Simulation summary

| compound | space group | case | theory | remark | result |
|---|---|---|---|---|---|
| wurtzite AlN alloyed with In at 8.33% of cation sites, where In-containing and In-free basal cation planes alternate | - | unstrained Al₄₄In₄N₄₈ supercell | r2SCAN+rVV10 | - | effective coordination number (ECN) of Al 4.0; mean bond length around Al 1.895 Å; effective coordination number (ECN) of In 4.0; mean bond length around In 2.108 Å; effective coordination number (ECN) of N 3.9; mean bond length around N 1.903 Å |
| pristine cobalt (0001) substrate | - | surface Co atom (bonded to 9 Co, and to Cl of the adsorbate; level with the adsorbate-free surface's top heavy atom; one of 2 alike) beside reacted ClF3 (split into Cl (on Co) and 3 × F (on Co)), θ = 1.19 nm⁻² | r2SCAN ΔSCF on r2SCAN+rVV10 geometries | its lab check passed, but had no case like this; other products may be lower; about the mean of a spin-split line | XPS chemical shift of Co 2p3/2 from the substrate component -0.20 eV; Co 2p3/2 BE shift from the substrate line (initial-state part only) -0.22 eV; relaxation contribution to the Co 2p3/2 chemical shift with respect to the substrate peak 0.02 eV |
| fcc Cu | - | W_{Cu} defect | r²SCAN | the same calculation in PBEsol missed its lab check | relaxation volume ΔV_rel 5.9 Å³; slope of the defect formation energy versus biaxial strain in the (111) plane (tensile positive) -77 meV/%; slope of defect formation energy vs. axial tensile strain, uniaxial stress in the [100] direction -10 meV/% |
| monoclinic HfO₂(1̄11) hydroxylated to 2.3 bridged and 2.3 terminal OH groups/nm² | - | surface Hf atom (bonded to 6 O, and to O of the adsorbate; 1.9 Å below the adsorbate-free surface's top heavy atom; one of 2 alike) beside intact adsorbed MeSO3H, θ = 0.76 nm⁻² | r2SCAN on r2SCAN+rVV10 geometries | at best metastable, as a reacted form is lower | Q_Bader of Hf (ground state) 2.66 e; Bader atomic charge q(Hf) in the core-hole final state, hole charge counted 2.81 e; max–min spread in initial-state Hf 4f7/2 chemical shifts among like atoms 0.07 eV |
| clean (110) surface of molybdenum | - | bis(tert-butylimido)bis(dimethylamido)molybdenum adsorbed on a full inhibitor layer of (dimethylamino)trimethylsilane (bound by SiMe3(NMe2) → SiC5H14N* + ½ H2; 2.0 per nm²), supercell area 1.54 nm², p_gas = 10 Pa | transition-state theory on r2SCAN+rVV10 | not checked against measurements; the inhibitors move aside, over an unknown barrier; with estimated vibrations | log10 of the equilibrium fractional coverage by the intact molecule at 250 °C, ignoring reactions -4.2 |
| Ir | Fm3̄m | freestanding 0.67-nm-thick (111)-oriented thin film, 3 atomic planes, ordered array of 7.8 F adatoms per nm² on the upper surface, at 300 K, current flow in the [12̄1] direction | r²SCAN | not checked against measurements | ballistic conductance normalised to width 14.1 G₀/nm; ballistic Landauer conductance per cross-sectional area G/A 1.63 ×10¹⁵ S/m²; ratio of ballistic conductance per cross-sectional area to that of the bulk 0.821; electrical conductivity normalized to the bulk value for the same constant relaxation time 0.654; ballistic conductance ratio G/G_clean (same crystallographic direction) 0.798 |
| GaEt3 adsorbed on Si0.5Ge0.5(100)-(2×1), with one Cl on each dimer atom | - | coverage 0.82 per nm², reacted: split into GaC4H10Cl (with Cl from the surface, on Cl) and C2H5 (on Ge), 1 Ga-C bond opened | ωB97M-V//r2SCAN+rVV10 | not checked against measurements; one random arrangement of the alloy; other products may be lower | adsorption energy with surface reaction, referenced to the gas-phase molecule (exothermic negative) -1.76 eV |
| electron-impact dissociative attachment of ZnBrI gas forming ZnI and Br⁻ | - | - | PBE0-D3(BJ)//ωB97X-D3(BJ) | not checked against measurements | thermochemical onset at 0 K 0.48 eV |
| gas-phase dissociation SiMe2(vinyl) → SiMe2 + C2H3 | - | - | PBE0-D3(BJ)//ωB97X-D3(BJ) | not checked against measurements | dissociation energy at 0 K 3.26 eV |
| bare NiAl (110) substrate | - | O atom (bonded to Mo, and to Al of the surface; one of 2 alike) of intact adsorbed MoO2Cl2, θ = 1.08 nm⁻² | r2SCAN ΔSCF on r2SCAN+rVV10 geometries | its lab check passed, but had no case like this | O 1s core-electron binding energy (CEBE) from EF on a scale anchored to one measured line 529.94 eV |
| gas-phase dissociative electron attachment e⁻ + AlBr3(SMe2) → AlBr2(SMe2) + Br⁻ | - | - | r2SCAN-D4//ωB97X-D3(BJ) | not checked against measurements | thermochemical onset at 0 K 1.08 eV |
| interstitial H in a-InGaZnO₄ at a reduced density of 5.53 g/cm³ | - | sample average | HSE06 | a learned potential made the glass; the activation energy is too high, to judge by measurements | long-range diffusion barrier relative to the most stable site, q = +1 1.40 eV |
| F_Si in NiSi(111) (Ni/Si-terminated, site depth 0.3 Å) | - | shortest axis b, longest axis c, fluorine relaxes out of the lattice site | rev-vdW-DF2 | metastable, as the impurity lies lower away from the site | height of F relative to the top atomic plane of the clean surface 0.59 Å; F offset from the lattice site 1.17 Å; F–Ni NN distance 1.94 Å; AIM atomic charge q_F -0.67 e; maximal displacement magnitude among host atoms 0.18 Å |
| short-circuited HfN(111)/Hf₀.₅Zr₀.₅O₂(001)/HfN(111) capacitor with a polar Pca2_1 film and Hf-terminated electrodes | - | single-domain ordered-alloy slab with 8 cation planes, rock-salt-structured HfN strained to match it, abrupt contacts, P = 0 for cubic fluorite | TASK on r2SCAN+rVV10 geometries | the same calculation in r2SCAN+rVV10 missed its lab check; the electrode is strained by up to 5.3%; includes any change in the interface's bonding | change in electron barrier height on polarisation reversal (pointing away from the electrode minus towards it) 0.39 eV |
| bare monoclinic WO3(001) | - | ordered monolayer of the carboxylic acid C19H38O2 (R-COOH → RCOO* + H*, R = octadecyl, H* on a surface anion), 3.69 molecules per nm², 2 per cell | rev-vdW-DF2 | protons moved, so the layer isn't quite the equation's product | number of gauche defects in the tails 0 per cell; average number of bonds between adsorbate and surface, Nb 1 per molecule; mean bonding distance between oxygen in the molecule and tungsten in the surface 2.23 Å |
| monoclinic Ga₂O₃ | - | V_{Ga} defect, charge -1, spin 1, on the Ga site with 4 O at a mean 1.84 Å, about C2h symmetry, nucleus: Ga with 4 O at 1.82 to 1.88 Å, 3.24 Å from the atom with the most spin, mean of 4 alike | HSE06 | the isotropic part lacks core polarization | ⁶⁹Ga principal hyperfine coupling constant (smallest in magnitude) -1.13 MHz; ⁶⁹Ga A-tensor eigenvalue of intermediate magnitude -1.70 MHz; largest-magnitude principal value of the ⁶⁹Ga hyperfine tensor -1.77 MHz |
| TiN | Fm3̄m | Co diffusing by the vacancy mechanism, substitutional on the Ti site, paired with V_Ti | RPBE on r2SCAN geometries | not checked against measurements; activation energies built on it missed their lab check | barrier to long-range 3D migration 2.77 eV; highest saddle-point energy for solute jumps, relative to the most stable solute–vacancy pair 1.22 eV |
| gaseous OsMe | - | name: methylosmium | r2SCAN-D4//ωB97X-D3(BJ) | not checked against measurements | VIE 7.76 eV; adiabatic ionization energy (AIE) 7.79 eV; vertical EA 1.08 eV |
| gas-phase dissociation Mo(NtBu)Br⁺ → Mo(NtBu) + Br⁺ | - | - | ωB97M-V//ωB97X-D3(BJ) | not checked against measurements; a ground state's spin is unsure | E_diss at 0 K 8.76 eV |
| the reaction CH2CHCH* → CHCHCH* + H* on Al/Ir-terminated IrAl(110) | - | - | optB88-vdW//rev-vdW-DF2 | the same calculation in rev-vdW-DF2 missed its lab check | activation energy from the adsorbed reactant 0.44 eV |
| non-crystalline In–Ga–Zn oxide with [In]:[Ga]:[Zn] = 1:3:6 | - | Ga atom (bonded to 4 O; 3.72 Å from the defect) at an O vacancy holding two H (charge 0; as two H on metals; the missing O was bonded to 1 In, 1 Ga and 1 Zn; nearest metals Ga at 2.2 Å, Zn at 2.2 Å, In at 2.3 Å, Zn at 3.3 Å and Zn at 3.5 Å) | r²SCAN | such values missed their lab check; a learned potential made the glass | ⁷¹Ga quadrupolar coupling constant C_Q -17.3 MHz; electric-field-gradient (EFG) asymmetry η 0.68 |
| surface dissociation step CH₃C(CH)NCCH* + * → CH₃C(C)NCCH* + H* on Co/Si-terminated CoSi(100) | - | - | rev-vdW-DF2 | - | r(C···H) of the scissile bond in the transition structure 1.72 Å; abs(ν_imag) at the TS, rigid slab 598 cm^-1; net charge on the adsorbate at the saddle point (Bader partitioning) -1.82 e; zero-point energy correction to the forward activation energy -0.17 eV |
| Si–Cl bond cleavage in SiCl₂(OH)-Cl by H2O in aqueous solution | - | microsolvated by 3 additional waters, in pure water, associative channel | ωB97M-V/SMD//B3LYP-D4 | this method missed its lab check; in ωB97M-V/SMD it lies below a neighboring minimum, so is no barrier from that side | ΔG(separated reactants → TS2) at 25 °C (H transfer) 15.3 kJ/mol |
| W | Im3̄m | vacancy-mediated jump of one Cr solute atom into an adjacent vacant W site, jump distance 2.74 Å, fractional displacement (0.5, 0.5, 0.5) | RPBE | not checked against measurements | migration barrier 1.34 eV |